Simulation summary

## In2Al3P3As2 (Cm), (0 1 0)-oriented surface, 6.1 Å film
HSE results
calculated smallest direct gap: 1.362 eV

## ScBr2I (C2/m), 2D slab, 2 layers
HSE06+D3 results
calculated smallest direct gap: 3.878 eV

## ZrSeTe (P6_3mc), 2D slab, 2 layers
HSE06+D3(BJ) results
calculated smallest direct gap: 0.959 eV

## barium selenide (Ba2Se3) (P-1), (0 1 0)-oriented surface, 19.6 Å film
HSE results
calculated smallest direct gap: 2.429 eV

## Pb6S5Te (C2/m), (0 1 0)-oriented surface, 12.8 Å film
r²SCAN results
calculated smallest direct gap: 1.441 eV

## AgAsS (Pnma)
HISS results
calculated smallest direct gap: 1.008 eV

## strontium aluminum bismuth oxide (Sr2AlBiO6) (I4/m)
HSE results
calculated smallest direct gap: 2.486 eV

## HfSTe (P3m1), 2D slab, 2 layers
HSE12s results
calculated smallest direct gap: 1.193 eV

## Mg3BN3 (P4/mmm), (1 1 0)-oriented surface, 8.7 Å film
HSE results
calculated smallest direct gap: 2.020 eV

## GaBNP (P3m1), (11-20)-oriented surface, 6.4 Å film
HSE results
calculated smallest direct gap: 2.441 eV

## NaAg2AsO4 (I-42m)
HISS results
calculated smallest direct gap: 3.144 eV

## ordered Sb2Se1.5Te1.5 (Cm), 2D slab, 1 layer
HSE06@PBE results
calculated smallest direct gap: 1.210 eV

## PbSnSSe (Cm), (0 1 0)-oriented surface, 4.2 Å film
HISS results
calculated smallest direct gap: 2.147 eV

## ordered InP0.5As0.5 (Cm), (0 1 0)-oriented surface, 8.5 Å film
HSE12 results
calculated smallest direct gap: 1.936 eV

## Sn2GeS2Se4 (C2/m)
HSE06+D3 results
calculated smallest direct gap: 1.164 eV

## mercury thallium tin iodide (HgTl2SnI4) (C2/m), (0 1 0)-oriented surface, 4.6 Å film
r²SCAN results
calculated smallest direct gap: 2.603 eV

## K3BP2 (C2/c), (110) surface, 6.2 Å film
DFT-LDA results
calculated smallest direct gap: 1.337 eV

## ordered Cd0.8Hg0.2O (C2/m), (1 0 0)-oriented surface, 4.8 Å film
r²SCAN results
calculated smallest direct gap: 0.563 eV

## Al5As2Sb3 (R3m), (11-20) surface, 4.2 Å film
SOGGA results
calculated smallest direct gap: 1.690 eV

## tin zirconium selenide (Sn2Zr3Se8) (C2/m), (1 1 0)-oriented surface, 6.7 Å film
HSE results
calculated smallest direct gap: 1.437 eV

## GeSbTe (Pnna), sheet, 1 layer
HISS results
calculated smallest direct gap: 2.194 eV
mh* (harmonic average over directions): 0.653 mₑ

## pyrite-type PbO2 (Pa-3), (001) surface, 8.1 Å film
PBEsol+D3(BJ) results
calculated smallest direct gap: 0.311 eV

## Ge2HfTiO6 (R3m), (11-20)-oriented surface, 11.2 Å film
GGA-PBEsol results
calculated smallest direct gap: 1.647 eV

## cadmium sulfide (CdS) (R3m)
HSEsol results
calculated smallest direct gap: 1.993 eV
measured: CdS (wurtzite, P63mc): band gap = 2.42 eV (at Γ)